DFT (r2SCAN) predicts that Sr2Pt3Ga5 (Ibam) has a magnetic moment per atom of 0.00 Bohr magnetons per atom.

hybrid DFT (HSE06) gives half-Heusler LiMgP (F-43m) a magnetic moment per atom of 0.00 Bohr magnetons per atom.

r2SCAN+rVV10 gives Hf3SnC (Cmcm) a magnetic moment per atom of 0.00 Bohr magnetons per atom.

hybrid DFT (HSE06) gives Sc2O2S (P63/mmc) a magnetic moment per atom of 0.00 Bohr magnetons per atom.

DFT (r2SCAN) gives Gd2Cu2Tl (P4/mbm) a magnetic moment per atom of 3.06 Bohr magnetons per atom.

HSE06+D3 gives LaGaTe2 (R-3m) a magnetic moment per atom of 0.00 Bohr magnetons per atom.

r2SCAN+rVV10 predicts that Sc6Ru7Al16 (Fm-3m) has a magnetic moment per atom of 0.00 Bohr magnetons per atom.

DFT (r2SCAN) gives Sc4TiN4 (I4/m) a magnetic moment per atom of 0.00 Bohr magnetons per atom.

r2SCAN+rVV10 gives DyRhIn (P-62m) (remark: 4f moments left out) a magnetic moment per atom of 0.00 Bohr magnetons per atom.

r2SCAN+rVV10 predicts that CuIn24Si11S36 (P1) (remark: the magnetic order is undecided) has a magnetic moment per atom of 0.01 Bohr magnetons per atom.

DFT (r2SCAN) gives Pd2Zn (Pnma) a magnetic moment per atom of 0.00 Bohr magnetons per atom.

hybrid DFT (HSE06) predicts that Mg3HgTe4 (P-43m) has a magnetic moment per atom of 0.00 Bohr magnetons per atom.

DFT (r2SCAN) predicts that Zr4PtAl (I422) has a magnetic moment per atom of 0.00 Bohr magnetons per atom.

r2SCAN+rVV10 predicts that Ba5V3O12F (P63/m) has a magnetic moment per atom of 0.00 Bohr magnetons per atom.

DFT (r2SCAN) gives Hf3ZrO (Cm) a magnetic moment per atom of 0.00 Bohr magnetons per atom.

DFT (r2SCAN) predicts that Sr2RhZn (Pnma) has a magnetic moment per atom of 0.00 Bohr magnetons per atom.

r2SCAN+D4 predicts that C2O (Cmcm) has a magnetic moment per atom of 0.00 Bohr magnetons per atom.

DFT (r2SCAN) predicts that CaNdMnTiO6 (Pc) (remark: 4f moments left out) has a magnetic moment per atom of 0.00 Bohr magnetons per atom.

r2SCAN+rVV10 predicts that ScAlCO (P63mc) has a magnetic moment per atom of 0.00 Bohr magnetons per atom.

DFT (PBEsol) predicts that Sr2HoTaO6 (P21/c) (remark: 4f moments left out) has a magnetic moment per atom of 0.00 Bohr magnetons per atom.

r2SCAN+rVV10 gives Zr3CTe (Pnma) a magnetic moment per atom of 0.00 Bohr magnetons per atom.

r2SCAN+rVV10 predicts that Li4Ba3Si8 (C2/m) has a magnetic moment per atom of 0.00 Bohr magnetons per atom.

DFT (r2SCAN) gives RaSrV4N8 (P-31m) a magnetic moment per atom of 0.00 Bohr magnetons per atom.

r2SCAN+rVV10 predicts that Ag2HgGeSeS3 (P1) has a magnetic moment per atom of 0.00 Bohr magnetons per atom.

DFT (r2SCAN) predicts that CaMg4Pd2 (P42/mnm) has a magnetic moment per atom of 0.00 Bohr magnetons per atom.

DFT (r2SCAN) gives ScCrGe2 (Pbam) a magnetic moment per atom of 0.00 Bohr magnetons per atom.

DFT (r2SCAN) predicts that Y3Pd2 (R-3) has a magnetic moment per atom of 0.00 Bohr magnetons per atom.

DFT (r2SCAN) gives Lu2Mn2Si2C (C2/m) a magnetic moment per atom of 0.00 Bohr magnetons per atom.

DFT (r2SCAN) predicts that Fe3Co4 (I4/mmm) has a magnetic moment per atom of 2.24 Bohr magnetons per atom.

r2SCAN+rVV10 predicts that SrPrCuSe3 (Pnma) (remark: 4f moments left out) has a magnetic moment per atom of 0.00 Bohr magnetons per atom.

r2SCAN+rVV10 gives Sr3PdGe3 (C2/m) a magnetic moment per atom of 0.00 Bohr magnetons per atom.

DFT (r2SCAN) predicts that Y2Ru (I4/mcm) has a magnetic moment per atom of 0.00 Bohr magnetons per atom.